clean (100)-oriented TiN surface, reaction [C5H7O2]* + Ru(cymene)(chd) → [C5H7O2]Ru(cymene)* + chd (Ru(cymene)(chd) = (1,3-cyclohexadiene)(p-cymene)ruthenium) at a full inhibitor layer of acetylacetone (enol) (bound by Hacac → C5H7O2* + ½ H2; 3.4 per nm²), simulation cell cross-section 1.78 nm² / rev-vdW-DF2//r2SCAN+rVV10 (remark: not checked against measurements; from a constrained structure, not a true saddle; its electronic state is in doubt) / transition-state energy relative to the adsorbed state 5.62 eV
bare Ru(0001) slab, reaction C8H18O3P* → C8H17* + HO3P* at a full inhibitor layer of octylphosphonic acid (bound by OctPO3H2 → PC8H18O3* + ½ H2; 5.7 per nm²), simulation cell cross-section 1.57 nm² / r2SCAN+rVV10 (remark: this method missed its lab check on layers' densities and losses) / kinetic barrier 3.06 eV
low-cristobalite SiO2(101) carrying 4.9 single (non-geminal) silanols per nm², reaction O-H* + Hf(MeCp)2Me(OMe) → O-Hf(MeCp)2Me* + MeOH (Hf(MeCp)2Me(OMe) = methoxo(methyl)bis(methylcyclopentadienyl)hafnium), simulation cell cross-section 1.63 nm² / r2SCAN+rVV10 (remark: this method missed its lab check on barriers) / transition-state energy relative to the adsorbed state 0.33 eV / transition-state energy relative to the separated reactants -0.80 eV
amorphous HfO2 with 6.7 OH per nm², reaction Ge2H6 → Ge2H5* + H* (with the H going to the surface's O), 1.19 nm² cell / r2SCAN+rVV10 (remark: this method missed its lab check on barriers; one patch of a glass that a learned potential made; other bonds change too) / transition-state energy relative to the adsorbed state 0.65 eV / transition-state energy relative to the separated reactants 0.03 eV
Si(100)-(2×1), with one H on each dimer atom, reaction Si-H* + NiCp2 → Si-Ni(C5H5)* + CpH (NiCp2 = bis(cyclopentadienyl)nickel), 1.18 nm² cell / HSE06-D3(BJ)//r2SCAN+rVV10 (remark: r2SCAN+rVV10 missed its lab check on barriers; a spin crossing wasn't calculated; its electronic state is in doubt) / transition-state energy relative to the adsorbed state 1.20 eV / transition-state energy relative to the separated reactants 0.60 eV